Computed values

SnGa6In5 [C2/m]
functional: DFT-r2SCAN
d_NN(Ga–Sn): 2.99 Å
d_NN(In–Ga): 2.99 Å

Ni4Sb [I4/m]
functional: DFT-r2SCAN
shortest Ni–Ni distance: 2.46 Å
d_NN(Ni–Sb): 2.56 Å

Mn3GeN [Pm-3m]
functional: DFT-r2SCAN
d_NN(Mn–N): 2.00 Å
d_NN(Mn–Ge): 2.83 Å

C6H8CuIN2 [P2_1/c]
functional: r²SCAN+rVV10
d_NN(H–C): 1.09 Å
d_NN(N–C): 1.34 Å
d_NN(N–Cu): 2.01 Å
d_NN(Cu–I): 2.60 Å

Ga2Pd6As [P-62m]
functional: DFT-r2SCAN
d_NN(Pd–As): 2.48 Å
d_NN(Pd–Ga): 2.51 Å

Rh2MgYGe2 [P-3m1]
functional: DFT-r2SCAN
d_NN(Rh–Ge): 2.53 Å
d_NN(Mg–Rh): 2.64 Å
d_NN(Y–Ge): 3.03 Å

FeP3O9 [P2_12_12_1]
functional: r²SCAN+U
d_NN(P–O): 1.48 Å
d_NN(Fe–O): 1.98 Å

C9H14Br4 [P-1]
functional: r²SCAN+rVV10
d_NN(C–H): 1.09 Å
shortest C–C distance: 1.51 Å
d_NN(C–Br): 1.96 Å

Ba2IClF2 [P4mm]
functional: r²SCAN+rVV10
d_NN(Ba–F): 2.60 Å
d_NN(Ba–Cl): 3.28 Å
d_NN(Ba–I): 3.54 Å

SiO2 [P2_1/c]
functional: DFT-r2SCAN
d_NN(Si–O): 1.61 Å

ScCo4Si2 [P42/mnm]
functional: DFT-r2SCAN
d_NN(Co–Si): 2.30 Å
d_NN(Sc–Si): 2.75 Å

Mg2PtCu3 [R-3m]
functional: DFT-r2SCAN
shortest Cu–Cu distance: 2.43 Å
d_NN(Pt–Cu): 2.57 Å
d_NN(Mg–Pt): 2.85 Å